Simulation summary

Dy1 Ga5 Ni1 in P4/mmm, no. 123
functional: r2SCAN meta-GGA
shear modulus G: 49 GPa
Young's modulus E: 124 GPa

Sc2Mg3Hg3 in R3m
functional: r2SCAN meta-GGA
shear modulus G: 33 GPa
Young's modulus E: 84 GPa

Cu16 Hg7 Re1 S8 Si8 Te24 in Cm, no. 8
functional: r²SCAN+rVV10
shear modulus G: 24 GPa
Young's modulus E: 64 GPa

C6 Nb1 Ta5 in C2/m, no. 12
functional: r2SCAN meta-GGA
shear modulus G: 229 GPa
Young's modulus E: 559 GPa

RbAu3Se2 in P-3m1
functional: r2SCAN meta-GGA
shear modulus G: 6 GPa
Young's modulus E: 15 GPa

Gd1 Te6 Th1 in Amm2, no. 38
functional: r2SCAN meta-GGA
shear modulus G: 18 GPa
Young's modulus E: 47 GPa

Ca1 Ga2 in P6₃/mmc, no. 194
functional: DFT (PBEsol)
shear modulus G: 48 GPa
Young's modulus E: 112 GPa

O56 P16 V1 W7 in P1̄, no. 2
functional: r²SCAN+U
shear modulus G: 46 GPa
Young's modulus E: 110 GPa

HoFeAl in Amm2
functional: r2SCAN meta-GGA
shear modulus G: 57 GPa
Young's modulus E: 141 GPa

Cd3 Li1 in P6₃/mmc, no. 194
functional: r2SCAN meta-GGA
shear modulus G: 27 GPa
Young's modulus E: 68 GPa

Al1 Rh2 in Pnma, no. 62
functional: r2SCAN meta-GGA
shear modulus G: 98 GPa
Young's modulus E: 257 GPa

Ba2 S4 Ta1 in I4/mmm, no. 139
functional: r²SCAN+rVV10
shear modulus G: 36 GPa
Young's modulus E: 92 GPa

Al3 Co4 Ti1 in I4/mmm, no. 139
functional: r2SCAN meta-GGA
shear modulus G: 123 GPa
Young's modulus E: 299 GPa

Pt3 Pu2 in Cmce, no. 64
functional: r2SCAN meta-GGA
shear modulus G: 38 GPa
Young's modulus E: 103 GPa

Ni3 S3 Tl1 in R3̄, no. 148
functional: r2SCAN meta-GGA
shear modulus G: 21 GPa
Young's modulus E: 57 GPa

potassium hexachlorotantalate(V) in R3̄, no. 148
functional: r²SCAN+rVV10
shear modulus G: 8 GPa
Young's modulus E: 21 GPa